Compound & Space group & Case & Method & Remark & Result \\
\hline
As$_2$CaO$_6$ & P-31m, no. 162 & $\mathrm{Si_{As}}$, at the allowed chemical potentials that minimize its formation energy & r²SCAN with HSE06 band edges & further charges may be stable & formation energy in the 0 charge state with the Fermi level at the valence band maximum 2.03 eV; formation energy in the -1 charge state with the Fermi level at the valence band maximum 3.95 eV \\
(311)-oriented AuCr$_4$InS$_8$ surface & F-43m, no. 216 & terminated by half a layer of S, with S, S and In beneath, from the bulk band edges & HSE06 & - & E$_{vac}$ − E$_{CBM}$ 4.77 eV \\